Computed values

Mg2N4SiSn (Pm, #6), 2 + 2 superlattice
functional: WC
calculated band gap Eg: 1.20 eV